{"formula": "Si(100) (2×1) whose dimers each hold one OH and one H, with every OH on the same side of the row, paired against amorphous SiO₂ with 4.1 OH per nm²", "case": "initial uptake of tricarbonyl(trimethylenemethane)ruthenium with no inhibitor, precursor at 10 Pa", "xc": "transition-state theory on ωB97M-V//r²SCAN+rVV10 (no better than guessing on published processes)", "remark": "r2SCAN+rVV10 missed its lab check on sticking probabilities; first steps on ideal surfaces, not a film's selectivity; one patch of a glass that a learned potential made; the reference surface relaxed to a lower form; the slab has a lower form; this approach missed its lab check on selectivity", "log10 of the adsorption rate ratio hydroxylated Si/SiO₂ at 150 °C": -6.7, "log10 of the adsorption rate ratio hydroxylated Si/SiO₂ at 250 °C": -5.3}